Simulation summary

one W adatom at the triangular-microfaceted B step of the Cu(111) surface by transition-state theory on r2SCAN+rVV10 (remark: this method missed its lab check on barriers; the adatom is metastable, as it's lower once it enters or rearranges the surface; functionals disagree on its spin; only a scale, as the barrier is under 3 kT) => per-path rate constant for adatom hopping on the terrace at 25 °C 6.8e+11 s⁻¹, per-path rate constant for adatom hopping on the terrace at 100 °C 7.4e+11 s⁻¹, per-path rate constant for adatom hopping on the terrace at 250 °C 8e+11 s⁻¹, per-path rate constant for adatom hopping on the terrace at 400 °C 8.5e+11 s⁻¹
single Ti adatom at an A step (with a square microfacet) of Al(111) by transition-state theory on PBEsol with r2SCAN+rVV10's prefactor (remark: the same calculation in r2SCAN+rVV10 missed its lab check on barriers; the adatom is metastable, as it's lower once it enters or rearranges the surface) => per-path rate constant for adatom hopping on the terrace at 25 °C 4.5e+10 s⁻¹, per-path rate constant for adatom hopping on the terrace at 100 °C 1.1e+11 s⁻¹